First-principles data

Within SevenNet-l3i5 (machine-learned potential), MnFe6Co (space group P4/mmm) (+1.5% uniaxial strain along [001]) is found to have a volume of 11.5 Å³/atom. Within r²SCANh, Al4CO4 (space group Cmc2_1, orthorhombic) (-0.5% axial strain in the [100] direction) is found to have a calculated smallest direct gap of 5.207 eV and a median energy of the optical transitions of 10.57 eV. Mn2CrIr2CuGa2 (space group P-4m2) was studied in MACE-MPA-0 (machine-learned potential), where its lowest optical phonon at the zone centre (negative if imaginary) equals 46.73 cm⁻¹. Within MEAM (force field), MnFe2 (space group Fmmm) is found to have a lowest optical phonon at the zone centre (negative if imaginary) of 102.2 cm⁻¹. Zr2Fe8SiGe3 (space group Amm2, orthorhombic) (moments aligned ferromagnetically) was studied in LDA, where its density of states within about 0.4 eV of the Fermi level equals 1.117 states/eV per atom, its spin polarisation near the Fermi level equals -1.55 % and its largest spin moment on one atom equals 1.468 μB. ScTa3O9 (space group Pnma, orthorhombic) was studied in r2SCAN, where its mean electron mass equals 1.13 m_e. C18H16O4S2 (space group P21/c) (at 4 GPa) was studied in rVV10 (remark: doubtful: the cell isn't fully relaxed), where its mean electron mass equals 5.38 m_e. CoIn2 (space group Fddd, orthorhombic) (-0.75% axial strain in the [001] direction) was studied in r2SCAN, where its energy relative to the unstrained cell equals 0.507 meV/atom and its uniaxial stress, positive in tension equals -1.141 GPa. Within SevenNet-l3i5 (machine-learned potential), Co7CuN2 (space group P4/mmm) is found to have a shear modulus (Hill average) of 54.78 GPa, a Young's modulus (Hill average) of 150.2 GPa, an elastic constant C11 of 245.3 GPa, an elastic constant C12 of 138.7 GPa, an elastic constant C13 of 173.5 GPa and an elastic constant C33 of 327.7 GPa. BeCdHgSe3 (space group P3m1, trigonal) (+1% (0001) biaxial strain, out-of-plane dimension fixed) was studied in MVS, where its mean electron mass equals 0.16 m_e. UWB4 (space group Cmmm) (+2% biaxial strain in the (001) plane) was studied in HSE06 (remark: doubtful), where its net moment equals 0.30 μB/atom. ZrFe5B2 (space group Immm, orthorhombic) was studied in PBEsol, where its energy of formation equals -0.38 eV/atom. Within MACE-MPA-0 (machine-learned potential), ScIn2AlN4 (space group I4/mmm, tetragonal) is found to have a bulk modulus of 199 GPa. C8H2F4S4 (space group C2/m, monoclinic) (at p = 4.5 GPa) was studied in r²SCAN+D3(BJ), where its calculated smallest direct gap equals 1.899 eV. Within PBEsol, NiAs-type ScTe (space group P6_3/mmc, hexagonal) is found to have a bulk modulus of 71 GPa. TaW2Ti4Mo2 (space group C2/m, monoclinic) was studied in r2SCAN, where its volume equals 16.3 Å³/atom. Within PET-OMat-S (machine-learned potential), CdLa5S8 (space group I-4, tetragonal) is found to have a bulk modulus of 61 GPa. AuSbSe (space group C2/m, monoclinic) (constrained to the AuSbTe lattice) was studied in PBEsol, where its density of states within about 0.2 eV of the Fermi level equals 0.273 states/eV per atom. Mo5Ag3 (space group Cmm2, orthorhombic) was studied in RPA@r²SCAN, where its energy of formation equals 0.30 eV/atom. Within PBEsol, CsCrTe2 (space group R3m, rhombohedral) (at p = 1.5 GPa) is found to have a volume of 29.9 Å³/atom. Hf3Se5Te (space group R3, rhombohedral) was studied in SevenNet-l3i5 (machine-learned potential) (remark: doubtful: it includes the strain energy of another functional's geometry), where its energy of formation equals -1.25 eV/atom. PdFe6 (space group C2/m, monoclinic) was studied in EAM (force field), where its bulk modulus equals 175 GPa. SrCd3Au4 (space group P3m1, trigonal) was studied in PET-OMAD-S (machine-learned potential), where its shear modulus (Hill average) equals 9.71 GPa, its Young's modulus (Hill average) equals 27.64 GPa, its elastic constant C11 equals 113.3 GPa, its elastic constant C12 equals 98.26 GPa, its elastic constant C13 equals 36.67 GPa and its elastic constant C33 equals 55.19 GPa. Within optPBE-vdW, FeNi4PdSb (space group P4/mmm, tetragonal) (remark: doubtful: it includes the strain energy of another functional's geometry) is found to have an energy of formation of -0.03 eV/atom.